DFT results

CBrN in R3m | MS-B86bl (remark: doubtful: it includes the strain energy of another functional's geometry) | enthalpy of formation 0.53 eV atom⁻¹ [experiment: CBrN (Pmmn): formation enthalpy 32.5 kcal/mol (298 K, alkaline hydrolysis calorimetry)]